Calculated properties

* Hf3TaSe8 (P-3m1), neutral O_i center, 36-atom supercell, elemental reference states: r2SCAN (remark: doubtful: it includes the strain energy of another functional's geometry) formation energy E_f -1.4 eV
* Rh4Ni (Immm): PBEsol lowest ω_opt(Γ) (< 0 if imaginary) 122.0 cm-1